Simulation summary

Crystal	Symmetry	Method	net magnetization [μ_B/atom]
yttrium telluride YTe3	No. 63	r2SCAN+rVV10	0.00
cesium sodium titanium oxide CsNaTiO3	No. 63	DFT-r2SCAN	0.00
Mg2N3Sb	No. 63	HSE06+D3	0.00
BeMgN4Si2	No. 82	DFT-r2SCAN	0.00